Simulation summary

r2SCAN meta-GGA run on SrCdB2O5 (C2/c), at 300 K finished: phonon thermal conductivity in the a direction inside one 100 nm grain = 1.9 W m-1 K-1, intragranular κ_lat along the b axis (grain size 100 nm) = 1.8 W m-1 K-1, grain-interior phonon thermal conductivity parallel to c at 100 nm grain size = 1.6 W m-1 K-1